TaCoSi2 [Pnnm]
functional: r²SCAN
calculated VBM–CBM gap: 0.00 eV

BiSb2S5 [C2/m]
functional: HSE06+D3
calculated VBM–CBM gap: 1.30 eV

K2LiAs3O9 [Pn-3]
functional: HSE
calculated VBM–CBM gap: 3.87 eV

NbNi2As3 [Pmmn]
functional: r2SCAN+rVV10
calculated VBM–CBM gap: 0.00 eV